Calculated properties

bare Rh(111) substrate, ordered monolayer of the sulfonic acid C4H10O3S (R-SO3H → RSO3* + ½ H2, R = butyl), 4.02 molecules per nm², 1 per cell
functional: rev-vdW-DF2
remark: this kind of calculation missed its lab check; such tilts were far too large
chain tilt angle from the surface normal: 44 °